DFT results

Task: estimate the r2SCAN result for a Zn atom (bonded to 4 O; 2.73 Å from the defect) at an O vacancy (charge 0; the missing O was bonded to 2 Ga; nearest metals Ga at 1.7 Å, Ga at 1.7 Å, Zn at 2.7 Å, Ga at 2.9 Å and Zn at 3.1 Å) in amorphous In-Ga-Zn oxide (In:Ga:Zn = 1:4:1) (remark: such values missed their lab check; a learned potential made the glass).
Answer: ⁶⁷Zn C_Q -21.0 MHz and asymmetry parameter η of the electric field gradient tensor 0.68

Task: estimate the HSE06 on r²SCAN geometries result for a Zn atom (bonded to 4 O; 3.51 Å from the defect) at interstitial H (charge -1; as H on metal; nearest metals Ga at 1.6 Å, Ga at 2.0 Å, Ga at 2.9 Å, In at 3.0 Å and Zn at 3.3 Å) in amorphous In-Ga-Zn-O (In:Ga:Zn = 1:3:6) (remark: such values missed their lab check; a learned potential made the glass; usually not the lowest form at this charge).
Answer: ⁶⁷Zn C_Q 26.5 MHz

Q: What does HSE06 on r²SCAN geometries give for a Zn atom (bonded to 4 O; 3.26 Å from the defect) at an O vacancy (charge 0; the missing O was bonded to 4 Zn; nearest metals Zn at 1.5 Å, Zn at 1.8 Å, Zn at 1.9 Å, Zn at 2.5 Å and Zn at 3.3 Å) in amorphous Ga-Zn oxide (Ga:Zn = 1:5) (remark: such values missed their lab check; a learned potential made the glass)?
A: The ⁶⁷Zn C_Q is -22.0 MHz.

Q: What does r²SCAN with semicore states give for a Zn atom (bonded to 4 O at 1.96 to 2.04 Å) in a-InZnO (In:Zn = 1:3) (defect-free, quenched sample 7) (remark: such values missed their lab check; a learned potential made the glass)?
A: The ⁶⁷Zn C_Q is 14.6 MHz.

Task: estimate the LAK on r²SCAN geometries result for a Zn atom (bonded to 4 O; 2.43 Å from the defect) at interstitial H (charge +1; as a hydroxyl; nearest metals Zn at 2.4 Å, In at 2.6 Å, In at 2.7 Å, In at 2.7 Å and Zn at 3.0 Å) in amorphous In-Zn oxide (In:Zn = 2:1) (remark: such values missed their lab check; a learned potential made the glass; includes a lasting rearrangement of the glass).
Answer: ⁶⁷Zn C_Q -14.8 MHz

Q: What does r2SCAN give for a Zn atom (bonded to 4 O; 3.78 Å from the defect) at an O vacancy holding two H (charge 0; as two H on metals; the missing O was bonded to 1 In and 3 Zn; nearest metals Zn at 1.9 Å, Zn at 2.0 Å, In at 2.1 Å, Zn at 2.7 Å and Zn at 2.9 Å) in a-InZnO (In:Zn = 1:2) (remark: such values missed their lab check; a learned potential made the glass)?
A: The ⁶⁷Zn C_Q is 21.7 MHz and the asymmetry parameter η of the electric field gradient tensor is 0.49.

Q: What does LAK on r²SCAN geometries give for a Zn atom (bonded to 6 O; to 5 O without the defect; 2.55 Å from the defect) at interstitial H (charge -1; as a hydroxyl; nearest metals Ga at 2.4 Å, Zn at 2.6 Å, In at 2.8 Å, Ga at 3.0 Å and Ga at 3.1 Å) in amorphous In-Ga-Zn oxide (In:Ga:Zn = 2:3:1) (remark: such values missed their lab check; a learned potential made the glass; metals trap two of the electrons, and in HSE06 such forms are almost never as stable as charge +1; includes a lasting rearrangement of the glass)?
A: The ⁶⁷Zn C_Q is 15.4 MHz.

Q: What does r²SCAN with semicore states give for a Zn atom (bonded to 4 O at 1.93 to 2.00 Å) in amorphous Ga-Zn oxide (Ga:Zn = 2:1) (defect-free, quenched sample 3) (remark: such values missed their lab check; a learned potential made the glass)?
A: The ⁶⁷Zn C_Q is -13.0 MHz.

Task: estimate the HSE06 on r²SCAN geometries result for a Zn atom (bonded to 4 O; 3.61 Å from the defect) at an O vacancy (charge 0; the missing O was bonded to 1 Ga and 2 Zn; nearest metals Ga at 1.5 Å, Zn at 1.6 Å, Zn at 1.7 Å, Zn at 3.5 Å and Zn at 3.6 Å) in amorphous Ga-Zn oxide (Ga:Zn = 1:1) (remark: such values missed their lab check; a learned potential made the glass).
Answer: ⁶⁷Zn C_Q 24.1 MHz

Q: What does r2SCAN give for a Zn atom (bonded to 4 O; 3.46 Å from the defect) at an O vacancy (charge 0; the missing O was bonded to 2 In and 2 Zn; nearest metals In at 1.5 Å, Zn at 2.0 Å, In at 2.5 Å, Zn at 2.5 Å and Zn at 3.3 Å) in a-InZnO (In:Zn = 1:5) (remark: such values missed their lab check; a learned potential made the glass; includes a lasting rearrangement of the glass)?
A: The ⁶⁷Zn C_Q is 21.0 MHz and the asymmetry parameter η of the electric field gradient tensor is 0.66.

Q: What does LAK on r²SCAN geometries give for a Zn atom (bonded to 4 O; 3.89 Å from the defect) at an O vacancy (charge 0; the missing O was bonded to 1 Ga and 3 Zn; nearest metals Zn at 1.4 Å, Ga at 1.7 Å, Zn at 2.5 Å, Zn at 2.7 Å and Zn at 2.8 Å) in a-GaZnO (Ga:Zn = 1:2) (remark: such values missed their lab check; a learned potential made the glass)?
A: The ⁶⁷Zn C_Q is -19.7 MHz.

Q: What does r2SCAN give for a Zn atom (bonded to 4 O; 2.43 Å from the defect) at interstitial H (charge +1; as a hydroxyl; nearest metals Zn at 2.4 Å, In at 2.6 Å, In at 2.7 Å, Zn at 2.9 Å and Zn at 3.0 Å) in amorphous In-Ga-Zn-O (In:Ga:Zn = 1:1:2) (remark: such values missed their lab check; a learned potential made the glass; the sign means little, as η is near 1)?
A: The ⁶⁷Zn C_Q is -16.2 MHz and the asymmetry parameter η of the electric field gradient tensor is 0.93.

Task: estimate the HSE06 on r²SCAN geometries result for a Zn atom (bonded to 4 O; 2.45 Å from the defect) at interstitial H (charge +1; as a hydroxyl; nearest metals Zn at 2.4 Å, Zn at 2.4 Å, In at 2.6 Å, Ga at 2.7 Å and In at 2.9 Å) in amorphous In-Ga-Zn oxide (In:Ga:Zn = 5:1:6) (remark: such values missed their lab check; a learned potential made the glass).
Answer: ⁶⁷Zn C_Q -15.5 MHz

Q: What does r²SCAN with semicore states give for a Zn atom (bonded to 4 O at 1.93 to 2.02 Å) in amorphous In-Ga-Zn-O (In:Ga:Zn = 1:2:1) (defect-free, quenched sample 6) (remark: such values missed their lab check; a learned potential made the glass)?
A: The ⁶⁷Zn C_Q is -14.5 MHz.

Q: What does LAK on r²SCAN geometries give for a Zn atom (bonded to 4 O at 1.91 to 2.08 Å) in amorphous In-Ga-Zn-O (In:Ga:Zn = 1:1:4) (defect-free, quenched sample 6) (remark: such values missed their lab check; a learned potential made the glass)?
A: The ⁶⁷Zn C_Q is 22.8 MHz.

Q: What does LAK on r²SCAN geometries give for a Zn atom (bonded to 5 O at 1.98 to 2.13 Å) in amorphous In-Ga-Zn-O (In:Ga:Zn = 3:1:1) (defect-free, quenched sample 8) (remark: such values missed their lab check; a learned potential made the glass)?
A: The ⁶⁷Zn C_Q is 6.9 MHz.

Q: What does LAK on r²SCAN geometries give for a Zn atom (bonded to 5 O; 3.48 Å from the defect) at an O vacancy (charge +2; the missing O was bonded to 1 In, 2 Ga and 1 Zn; nearest metals In at 2.3 Å, Ga at 2.3 Å, Ga at 2.4 Å, Zn at 2.9 Å and Ga at 3.0 Å) in amorphous In-Ga-Zn-O (In:Ga:Zn = 3:2:1) (remark: such values missed their lab check; a learned potential made the glass; the sign means little, as η is near 1)?
A: The ⁶⁷Zn C_Q is -14.7 MHz.

Q: What does HSE06 on r²SCAN geometries give for a Zn atom (bonded to 5 O; 3.80 Å from the defect) at an O vacancy holding one H (charge -1; as H on metal; the missing O was bonded to 1 In, 1 Ga and 1 Zn; nearest metals Zn at 1.7 Å, Ga at 1.7 Å, In at 2.3 Å, In at 2.8 Å and Zn at 3.2 Å) in amorphous In-Ga-Zn-O (In:Ga:Zn = 2:1:3) (remark: such values missed their lab check; a learned potential made the glass; it may ionize in a larger cell; metals trap two of the electrons, and in HSE06 such forms are almost never as stable as charge +1; the sign means little, as η is near 1)?
A: The ⁶⁷Zn C_Q is -6.4 MHz.

Task: estimate the r²SCAN with semicore states result for a Zn atom (bonded to 5 O at 2.00 to 2.32 Å) in a-InZnO (In:Zn = 1:1) (defect-free, quenched sample 6) (remark: such values missed their lab check; a learned potential made the glass).
Answer: ⁶⁷Zn C_Q -18.2 MHz

Q: What does HSE06 on r²SCAN geometries give for a Zn atom (bonded to 4 O; to 5 O without the defect; 2.20 Å from the defect) at an O vacancy with one H 2.9 Å away (charge -1; as H on metal; the missing O was bonded to 2 Ga and 1 Zn; the metals nearest to the vacant site are In at 2.1 Å, In at 2.1 Å, Zn at 2.2 Å, Zn at 3.3 Å and Ga at 3.4 Å) in amorphous In-Ga-Zn-O (In:Ga:Zn = 2:1:2) (remark: such values missed their lab check; a learned potential made the glass; it may ionize in a larger cell; metals trap two of the electrons, and in HSE06 such forms are almost never as stable as charge +1; includes a lasting rearrangement of the glass)?
A: The ⁶⁷Zn C_Q is -29.6 MHz.

Task: estimate the HSE06 on r²SCAN geometries result for a Zn atom (bonded to 4 O; 3.38 Å from the defect) at interstitial H (charge -1; as a hydroxyl; nearest metals Ga at 2.4 Å, Ga at 2.7 Å, Ga at 2.7 Å, In at 2.7 Å and In at 2.8 Å) in amorphous In-Ga-Zn-O (In:Ga:Zn = 1:3:2) (remark: such values missed their lab check; a learned potential made the glass; metals trap two of the electrons, and in HSE06 such forms are almost never as stable as charge +1; the sign means little, as η is near 1).
Answer: ⁶⁷Zn C_Q -17.8 MHz

Task: estimate the LAK on r²SCAN geometries result for a Zn atom (bonded to 4 O; 2.25 Å from the defect) at interstitial H (charge -1; as H on metal; nearest metals In at 1.8 Å, In at 1.9 Å, Zn at 2.2 Å, Zn at 3.5 Å and In at 3.5 Å) in a-InZnO (In:Zn = 5:1) (remark: such values missed their lab check; a learned potential made the glass; usually not the lowest form at this charge).
Answer: ⁶⁷Zn C_Q 21.7 MHz

Q: What does HSE06 on r²SCAN geometries give for a Zn atom (bonded to 5 O; 3.95 Å from the defect) at interstitial H (charge +1; as a hydroxyl; nearest metals Ga at 2.3 Å, Ga at 2.4 Å, Ga at 2.7 Å, Ga at 2.9 Å and Ga at 3.0 Å) in a-GaZnO (Ga:Zn = 5:1) (remark: such values missed their lab check; a learned potential made the glass)?
A: The ⁶⁷Zn C_Q is 15.6 MHz.